Compound, Space group, System, Method, Remark, Result
alpha-quartz silica, P3221, "pair made of a K interstitial defect and a C dopant on an O site, charge 0, spin 1/2, about C1 symmetry, nucleus: O with 2 Si at 1.61 to 1.62 Å, 2.79 Å from the atom with the most spin", DFT-HSE06, -, principal ¹⁷O hyperfine value (smallest in size) -5.96 MHz; principal ¹⁷O hyperfine value (middle in size) -5.99 MHz; principal ¹⁷O hyperfine value (largest in size) -17.8 MHz; core-polarization part of the isotropic ¹⁷O hyperfine coupling 2.91 MHz
Ru2Al3, I4/mmm, "free-standing 1.09 nm diameter [110] nanowire, 30 atoms per repeat, as Al18Ru12", RPBE on rescaled r2SCAN geometries, "functionals differ widely on its moments; its moments gain little, and may vanish with more k-points", largest atomic magnetic moment 0.00 μB
"F-adsorbed ZrN(100) (θ = 7.2 F/nm², initially adsorbate-free surface)", -, in-plane supercell area: 0.84 nm2, r2SCAN+rVV10, -, number of broken back bonds in the cell 0
amorphous oxide of In and Zn in the atomic ratio 2:1, -, "O atom (bonded to 3 In and 1 Zn; 3.61 Å from the defect) at an O vacancy holding two H (charge 0; as two H on metals; the missing O was bonded to 1 In and 2 Zn; nearest metals Zn at 2.0 Å, In at 2.1 Å, Zn at 2.3 Å, In at 3.4 Å and In at 3.4 Å)", HSE06 on r2SCAN geometries, "such values missed their lab check; a learned potential made the glass; the sign means little, as η is near 1", quadrupole coupling C_Q of ¹⁷O 0.52 MHz
"loss of one O atom from adsorbed CH3O to the Co/Si-terminated CoSi2(110) surface, leaving CH3* and O*", -, -, harmonic transition-state theory on rev-vdW-DF2, this method missed its lab check on barriers, "log10 of the forward rate constant in s⁻¹ (200 °C) 1.4; log10 of the forward rate constant in s⁻¹ (300 °C) 3.6; log10 of the forward rate constant in s⁻¹ (400 °C) 5.3; log10 of the backward rate constant in s⁻¹ (300 °C, per site at unit coverages) -4.7"
β-gallium oxide, C2/m, "pair made of a S dopant on an O site and a Be dopant on a Ga site, charge 0, spin 1/2, on the Ga site with 4 O at a mean 1.84 Å and the O site with 3 Ga at a mean 1.91 Å, about Cs symmetry, nucleus: Ga with 4 O at 1.83 to 1.87 Å, 3.25 Å from the atom with the most spin, mean of 2 alike", DFT-HSE06, this charge is never the stable one, quadrupole coupling eQVzz/h of ⁶⁹Ga 15.9 MHz; field-gradient asymmetry η 0.26; net spin on the atom (in its Voronoi cell) 0.001 electrons; net s spin on the atom (in its PAW sphere) -0.001 electrons; net p spin on the atom (in its PAW sphere) -0.002 electrons
HZO, Pc, "N dopant on an O site, at an O site coordinated by 1 Hf and 2 Zr (mean distance 2.11 Å), magnetic moment 0 μB in charge state +3 and 1 μB in charge state +2, metastable configuration in charge state +2", DFT-HSE06, "it has rearranged away from the named sites; a lower electronic state was found; the carrier changes its orbital on the way; one vibration describes it poorly; such barriers missed their lab check, and real ones can be far lower", Marcus capture barrier (electron capture at charge +3) 0.07 eV
F on O's site in amorphous In-Ga-Zn oxide (In:Ga:Zn = 1:4:1), -, mean over sites, DFT-HSE06, "a learned potential made the glass; not checked against measurements; some of the neutral vacancies are shallow in r2SCAN, and may ionise in a larger cell", "Fermi level, counted upwards from the conduction band minimum, at which the ion takes two electrons and parts into a neutral O vacancy and a distant ion (charge +1) 0.30 eV"
wurtzite gallium nitride, P63mc, "pair made of a Mg dopant on a Ga site and a Cd dopant on a Ga site, charge 0, spin 1, about Cs symmetry, nucleus: Ga with 4 N at 1.92 to 1.95 Å, 3.82 Å from the atom with the most spin, mean of 2 alike", DD-PBE0 on HSE06 geometries, the isotropic part lacks core polarization, isotropic ⁶⁹Ga hyperfine coupling a -17.9 MHz; axial ⁶⁹Ga hyperfine coupling b (A∥ = a + 2b) 1.21 MHz
"metal-insulator-metal stack (amorphous SiO2, W(110) electrodes, O excess of 1.8 atoms/nm²)", -, Si atom (bonded to 3 O at 1.65 to 1.70 Å and 2 W at 2.61 to 3.08 Å; 1.1 Å from the defect's centre; 2.4 Å into the amorphous SiO2 from the electrode's outer plane) at an O vacancy (1.7 Å into the amorphous SiO2 from the electrode's outer plane) in a stack, LAK ΔSCF on r2SCAN geometries, "atoms' shifts narrowly missed their lab check; one small model of the interface; the stack has a lower, rebuilt form; the oxide's binding energies are probably too high", "core-level Si 2p binding energy (from the Fermi level, calibrated to one measured line) 101.96 eV"
the gas-phase insertion ScCp2Cl + SiF2 → Sc(SiClF2)Cp2, -, -, ωB97M-V//ωB97X-D3(BJ), this method missed its lab check on transition metals' reaction enthalpies; the bond is only partly broken in the product, reaction enthalpy at 298 K -85.1 kJ/mol; Gibbs energy of reaction at 100 °C and 1 bar -17.5 kJ/mol; Gibbs energy of reaction at 200 °C and 1 bar 1.0 kJ/mol; Gibbs energy of reaction at 300 °C and 1 bar 19.3 kJ/mol; Gibbs energy of reaction at 400 °C and 1 bar 37.5 kJ/mol
cubic diamond (carbon), -, "substitutional Co dopant, charge -2, spin 3/2, about Td symmetry, nucleus: C with 4 C at 1.54 Å, 3.56 Å from the atom with the most spin, mean of 6 alike", DFT-HSE06, -, principal ¹³C hyperfine value (smallest in size) 0.42 MHz; principal ¹³C hyperfine value (middle in size) -0.69 MHz; principal ¹³C hyperfine value (largest in size) -0.77 MHz; core-polarization part of the isotropic ¹³C hyperfine coupling 0.04 MHz
amorphous oxide of In and Ga in the atomic ratio 1:5, -, "Ga atom (bonded to 4 O; 3.88 Å from the defect) at an O vacancy holding one H (charge +1; as H on metal; the missing O was bonded to 1 In and 2 Ga; nearest metals Ga at 1.8 Å, In at 2.3 Å, Ga at 3.0 Å, Ga at 3.6 Å and Ga at 3.7 Å)", HSE06 on r2SCAN geometries, "such values missed their lab check; a learned potential made the glass; includes a lasting rearrangement of the glass; the sign means little, as η is near 1", quadrupole coupling C_Q of ⁷¹Ga 18.1 MHz
molybdenum, Im-3m, "atomic P_ads on the (110) face, bulk-terminated stepped (5 4 -1) surface, step edge along [1-11], terrace width 11.5 Å, one P per 8.1 Å of step length, step site coordinated to 2 Mo at the foot of the step, 1 Mo on the terrace and 1 Mo at the step edge", DFT-PBEsol, not checked against measurements, energy relative to its best terrace site -0.38 eV
hexagonal La2O3, P-3m1, "Si on La's site, net spin 1 μB at charge 0 and 0 μB at charge -1, in a metastable form at charge 0", r2SCAN + one-dimensional multiphonon theory with HSE06 coupling, "one charge is never the lowest (negative U); depends on where the coupling is taken; such values missed their lab check badly, and real capture can be far faster", direct multiphonon capture cross-section at 300 K (electron capture at charge 0) 7.5e-16 cm²
tetragonal strontium titanate, -, "pair made of the O vacancy and a Mg dopant on a Ti site, charge +1, spin 1/2, on the O site with 4 Sr and 2 Ti at a mean 2.49 Å, about C1 symmetry, nucleus: O with 2 Ti at 1.87 to 2.07 Å and 3 Sr at 2.60 to 3.04 Å, 2.69 Å from the atom with the most spin", DD-PBE0 on HSE06 geometries, this charge is never the stable one; some of the distortion may be the host's own, isotropic ¹⁷O hyperfine coupling a -1.06 MHz; axial ¹⁷O hyperfine coupling b (A∥ = a + 2b) -3.25 MHz; quadrupole coupling eQVzz/h of ¹⁷O -1.24 MHz; net spin on the atom (in its Voronoi cell) 0.016 electrons